Calculated properties

[r2SCAN meta-GGA] CoCu4NiAl6 [P2/m] (remark: doubtful): near-Fermi-level density of states (DOS, window half-width ≈ 0.4 eV) = 0.271 states/eV per atom
[BEEF-vdW] ordered Sn0.25Ge0.75 [C2, monoclinic], (100) slab, film thickness: 16.7 Å, termination: H (remark: doubtful: it includes the strain energy of another functional's geometry): surface energy referenced to the bulk and molecular H2 = 0.484 J/m²